We ran r²SCAN on CeTl2Sn (P4/mmm) and found that its unsigned on-site spin magnetic moment (Ce, w/ SOC) is 1.01 μ_B.